- GeN$_4$OSeSi$_3$ in P1, P1-ordered, unlike-pair fraction 38%: PBEsol energy relative to the P1 ordering with 46% unlike pairs 4.970 meV atom⁻¹